Computed values

According to r2SCAN meta-GGA, CrMnFeGe [F-43m] has a wavelength of the dip in R(λ) of 460 nm and a reflectance at the local minimum of the reflection spectrum of 49 %.